DFT results

## TaMo (Pm3̄m, #221), +1% equibiaxial strain in (111)
GGA-PBE results
lowest zone-centre optic mode frequency (negative when imaginary): 215.2 cm⁻¹

## B2NP (R3m), +1.6% biaxial strain in the (11-20) plane
DFT-LDA results
lowest zone-centre optic mode frequency (negative when imaginary): 303.6 cm⁻¹

## Lu2SSe2 (P-6m2)
MACE-MPA-0 (machine-learned potential) results
lowest zone-centre optic mode frequency (negative when imaginary): 20.73 cm⁻¹

## FePdPt₂ (P4/mmm, #123)
EAM (force field) results
remark: not the ground state
lowest zone-centre optic mode frequency (negative when imaginary): 110.8 cm⁻¹

## Co₂OS (P6̄m2, #187), P = 10 GPa
r2SCAN meta-GGA results
lowest zone-centre optic mode frequency (negative when imaginary): 161.5 cm⁻¹

## SrCaSn₂O₆ (P4/mmm, #123)
rigid-ion Morse (force field) results
lowest zone-centre optic mode frequency (negative when imaginary): -36.23 cm⁻¹

## Sc2GaN3 (I4/mmm), -2.4% uniaxial strain along [001]
GGA-PBEsol results
lowest zone-centre optic mode frequency (negative when imaginary): -57.92 cm⁻¹

## GaBAs₂ (R3m, #160), +1% equibiaxial strain in (101̄0)
GGA-PBEsol results
lowest zone-centre optic mode frequency (negative when imaginary): 79.71 cm⁻¹